Simulation summary

DFT-PBEsol predicts that Ta5Nb3C4 (Cm) has a density of states within about 0.4 eV of the Fermi level of 0.356 states/eV per atom.
HISS gives an arsenic atom occupying a palladium lattice site in MoSi2-type Ti2Pd (I4/mmm) (1/9 substitution) a density of states within about 0.4 eV of the Fermi level of 0.497 states/eV per atom.
DFT-HSE06 gives a neutral vacancy on the tellurium sublattice (next to 6 In) in In2Ga2STe3 (R3m) (periodic cell with 32 atoms) a density of states within about 0.4 eV of the Fermi level of 0.288 states/eV per atom.
DFT-PBEsol predicts that neutral copper on the iron site in Ti2FePt2CuAl2 (P-4m2) (periodic cell with 32 atoms) has a density of states within about 0.4 eV of the Fermi level of 0.508 states/eV per atom, a spin polarisation near the Fermi level of 17.10 %, a net spin moment of the cell of 3.95 μB and a largest spin moment on one atom of 1.571 μB.
DFT-r2SCAN predicts that Bi substituting for As in Rh2AsSb (P21/c) (12.5% Bi) has a density of states within about 0.4 eV of the Fermi level of 0.441 states/eV per atom.
rVV10 predicts that Ta4BiS7 (Cm) (intermediate pair) has a density of states within about 0.4 eV of the Fermi level of 0.518 states/eV per atom.
DFT-PBEsol gives a nickel atom occupying a silicon lattice site in Sc3SiC (Pm-3m) (1/7 substitution) a density of states within about 0.4 eV of the Fermi level of 0.445 states/eV per atom.
DFT-PBEsol gives Hf substituting for Zr in ZrInSeS (R3m) (1 in 7) (remark: doubtful: the cells may differ in a second way, such as a distortion that only some of them made, so their differences needn't come from the stated change) a density of states within about 0.4 eV of the Fermi level of 0.399 states/eV per atom.
DFT-HSE06 gives Nb12MoAl3 (Pmmm) a density of states within about 0.4 eV of the Fermi level of 0.779 states/eV per atom.
DFT-HSE06 predicts that Zr4C2SiSn (P-6m2) has a density of states within about 0.4 eV of the Fermi level of 0.284 states/eV per atom.
rMS-RPBEl gives a neutral La-on-Ca antisite in CaLa3Pt2 (Pmc21) (24-atom cell) a density of states within about 0.4 eV of the Fermi level of 0.950 states/eV per atom.
DFT-r2SCAN predicts that a copper atom occupying a nickel lattice site in Ru3Ni (P-6m2) (1/9 substitution) has a density of states within about 0.4 eV of the Fermi level of 0.952 states/eV per atom.
DFT-PBEsol predicts that Sc substituting for La in La2RhPt3Si4 (C222) (1 in 6) has a density of states within about 0.4 eV of the Fermi level of 0.509 states/eV per atom.
r2SCAN+SOC predicts that CaCu4In (F-43m) has a density of states within about 0.4 eV of the Fermi level of 0.415 states/eV per atom.
DFT-r2SCAN predicts that B substituting for C (next to 3 Mo and 3 Zr) in Zr2Mo2C3 (P-1) (1 in 15) has a density of states within about 0.4 eV of the Fermi level of 0.436 states/eV per atom.
r2SCAN+SOC gives a tantalum atom occupying a germanium lattice site in Ni2Ge (P63/mmc) (1/12 substitution) a density of states within about 0.4 eV of the Fermi level of 0.538 states/eV per atom.